DFT results

HSE06 gives the (110) surface of YSc2InN4 (Imma) (4.6 Å film) an ionization potential of 4.1 eV.
r²SCAN+SOC predicts that a CsLi<sub>2</sub>Sb(100) slab (#59) (9.5 Å film) has an ionization potential of 3.4 eV.
HSE06 gives a Cd<sub>5</sub>S<sub>4</sub>Se(11-20) slab (#166) (3.8 Å film) an ionization potential of 5.9 eV.
PBEsol gives a Ge<sub>3</sub>Si(010) slab (#26) (6.9 Å film, hydrogen-capped) an ionization potential of 4.5 eV.
HSE06 gives a CuAlF<sub>6</sub>(11-20) slab (#148) (9.7 Å film) an ionization potential of 11.5 eV.
WC gives an Ag<sub>2</sub>TlAsS<sub>4</sub>(010) slab (#23) (16.9 Å film) (remark: doubtful: the cells may differ in a second way, such as a distortion that only some of them made, so their differences needn't come from the stated change) an ionization potential of 5.1 eV.
PBEsol gives a KCuS(001) slab (#62) (6.2 Å film) an ionization potential of 3.3 eV.
PBEsol gives the (11-20) surface of HgGaSbTe (R3m) (6.6 Å film) an ionization potential of 4.8 eV.
r2SCAN predicts that a BeCdSe<sub>2</sub>(010) slab (#26) (13.9 Å film) has an ionization potential of 5.7 eV.
HSE06+D3(BJ) predicts that a 2D form of ThNI (#129) (3 layers) has an ionization potential of 6.6 eV.
r²SCAN+rVV10 gives a Cd<sub>5</sub>S<sub>4</sub>Te(100) slab (#119) (6.3 Å film) an ionization potential of 5.4 eV.
r²SCAN+SOC predicts that a BaCuBi(11-20) slab (#187) (11.6 Å film) has an ionization potential of 3.1 eV.
PBEsol gives a GaAlSb<sub>2</sub>(110) slab (#122) (4.3 Å film) an ionization potential of 5.0 eV.
LDA gives a 2D form of CrS<sub>2</sub> (#160) (1 layer) an ionization potential of 6.0 eV.
HSEsol predicts that a (001) film of SrS (about 15 Å thick, with Cd for the outermost Sr) has an ionization potential of 6.5 eV.
HISS gives a neutral Se vacancy (6-fold site) in a sheet of Mg2Al2S2Se3 (36-atom cell) an ionization potential of 3.2 eV.
WC predicts that the (100) surface of BeCN2 (I-4m2) (11.8 Å film) has an ionization potential of 6.1 eV.
HSE06 gives a Sc<sub>2</sub>AsSb(110) slab (#123) (11.2 Å film) an ionization potential of 4.6 eV.
PBEsol gives a BaRhO<sub>6</sub>I(11-20) slab (#149) (5.2 Å film) an ionization potential of 5.4 eV.
vdW-DF-cx predicts that a MgGeO<sub>3</sub> ilmenite(10-11) slab (8.2 Å film) has an ionization potential of 6.0 eV.
HSE12s gives a K<sub>2</sub>LiInAs<sub>2</sub>(110) slab (#64) (14.8 Å film) an ionization potential of 3.9 eV.
LDA gives an Al<sub>5</sub>P<sub>2</sub>Sb<sub>3</sub>(11-20) slab (#160) (6.2 Å film) an ionization potential of 5.2 eV.
r²SCAN+rVV10 gives a Sr<sub>2</sub>In<sub>2</sub>O<sub>5</sub>(100) slab (#12) (19.2 Å film) an ionization potential of 4.2 eV.
HSE12s predicts that a 2D form of In<sub>2</sub>TeSe (#164) (1 layer) (remark: doubtful) has an ionization potential of 5.9 eV.
BEEF-vdW gives a FrSnAs(10-10) slab (#186) (7.3 Å film) an ionization potential of 3.0 eV.
HISS predicts that a LiCl<sub>2</sub>(100) slab (#2) (10.5 Å film) has an ionization potential of 8.7 eV.
HSE06+D3(BJ) gives a 2D form of ZrBrCl (#160) (4 layers) (remark: doubtful) an ionization potential of 4.4 eV.
HSE12s gives a CdZnS<sub>2</sub>(110) slab (#122) (4.0 Å film) an ionization potential of 6.8 eV.
vdW-DF-C09 gives the (100) surface of Ag2HgGeSe4 (I-42m) (8.8 Å film) an ionization potential of 5.5 eV.
r2SCAN predicts that a Ba<sub>3</sub>Y<sub>2</sub>O<sub>6</sub>(101) slab (#139) (8.5 Å film) has an ionization potential of 4.2 eV.
HSE06 predicts that a CaMgF<sub>4</sub>(001) slab (#15) (7.8 Å film) has an ionization potential of 9.0 eV.
HISS gives a sheet of Ta2W2S7Se (Cm) (2 layers) (remark: doubtful) an ionization potential of 6.2 eV.